Compound & System & Theory & Remark & Size of the vacuum-level shift from one face to the other [eV] \\
\hline
a free-standing (010) film of 6 cation layers cut from antipolar orthorhombic (Pbca) ZrO2 & indexed on a 10.1 × 5.3 × 5.1 Å cell, with 2 HF taken up on each face per 51 Å² cell & LDA on r2SCAN+rVV10 geometries & not checked against measurements; sensitive to the arrangement of H & 0.01 \\